[r2SCAN shifted to the HSE06 gap] CaScF5 (C2/c): refractive index n (λ → ∞) = 1.43, optical dielectric constant = 2.04, refractive index n (λ = 589 nm) = 1.43, Δn (long-wavelength limit) = 0.040, optical anisotropy Δn (589 nm) = 0.042, ν_d = 86
[r2SCAN+rVV10 shifted to the HSE06 gap] CaMgSbI (R-3m): refractive index n (λ → ∞) = 2.52, optical dielectric constant = 6.33, refractive index n (λ = 589 nm) = 2.78, Δn (long-wavelength limit) = 0.032, optical anisotropy Δn (589 nm) = 0.077, direct absorption onset at α = 1 μm⁻¹ = 3.15 eV
[r2SCAN+rVV10 shifted to the HSE06 gap] BaPdTe (I4_1md): refractive index n (λ → ∞) = 3.15, optical dielectric constant = 9.95, refractive index n (λ = 589 nm) = 3.96, Δn (long-wavelength limit) = 0.239, optical anisotropy Δn (589 nm) = 1.131, direct absorption onset at α = 1 μm⁻¹ = 1.21 eV
[r2SCAN shifted to the HSE06 gap] YBi2O4I (P4/mmm): refractive index n (λ → ∞) = 2.41, optical dielectric constant = 5.81, refractive index n (λ = 589 nm) = 2.56, Δn (long-wavelength limit) = 0.091, optical anisotropy Δn (589 nm) = 0.116, direct absorption onset at α = 1 μm⁻¹ = 2.70 eV
[r2SCAN+rVV10 shifted to the HSE06 gap] C8H11N3O4 (P2_1): refractive index n (λ → ∞) = 1.76, optical dielectric constant = 3.08, refractive index n (λ = 589 nm) = 1.81, Δn (long-wavelength limit) = 0.155, optical anisotropy Δn (589 nm) = 0.174, ν_d = 18
[r2SCAN shifted to the HSE06 gap] Ba2La3Cu2CmO10 (Amm2): refractive index n (λ → ∞) = 2.08, optical dielectric constant = 4.32, refractive index n (λ = 589 nm) = 2.13, Δn (long-wavelength limit) = 0.028, optical anisotropy Δn (589 nm) = 0.042, ν_d = 30
[r2SCAN+rVV10 shifted to the HSE06 gap] ZnSnAs2 (zinc tin arsenide) (P-4m2): refractive index n (λ → ∞) = 3.61, optical dielectric constant = 13.0, refractive index n (λ = 589 nm) = 4.23, Δn (long-wavelength limit) = 0.012, optical anisotropy Δn (589 nm) = 0.250, direct absorption onset at α = 1 μm⁻¹ = 0.58 eV [expt.: ZnSnAs2 (I-42d): electronic permittivity 13 (in the basal plane)]
[r2SCAN+rVV10 shifted to the HSE06 gap] MoO2ICl (Cc): refractive index n (λ → ∞) = 3.27, optical dielectric constant = 10.7, refractive index n (λ = 589 nm) = 2.09, Δn (long-wavelength limit) = 1.687, optical anisotropy Δn (589 nm) = 1.742, direct absorption onset at α = 1 μm⁻¹ = 1.22 eV
[r2SCAN shifted to the HSE06 gap] Sr3Al2ZrO8 (P-3m1): refractive index n (λ → ∞) = 1.82, optical dielectric constant = 3.32, refractive index n (λ = 589 nm) = 1.85, Δn (long-wavelength limit) = 0.044, optical anisotropy Δn (589 nm) = 0.045, ν_d = 42
[r2SCAN shifted to the HSE06 gap] CsK2ZnH5 (I4/mcm): refractive index n (λ → ∞) = 1.70, optical dielectric constant = 2.90, refractive index n (λ = 589 nm) = 1.75, Δn (long-wavelength limit) = 0.027, optical anisotropy Δn (589 nm) = 0.029, ν_d = 23
[r2SCAN+U+rVV10 shifted to the HSE06 gap] KTl2VCl6 (R-3): refractive index n (λ → ∞) = 1.87, optical dielectric constant = 3.48, refractive index n (λ = 589 nm) = 1.91, Δn (long-wavelength limit) = 0.009, optical anisotropy Δn (589 nm) = 0.016, ν_d = 24
[r2SCAN+U shifted to the HSE06 gap] Ca5Mn4O9 (Cm): refractive index n (λ → ∞) = 1.93, optical dielectric constant = 3.73, refractive index n (λ = 589 nm) = 1.97, Δn (long-wavelength limit) = 0.011, optical anisotropy Δn (589 nm) = 0.012, ν_d = 34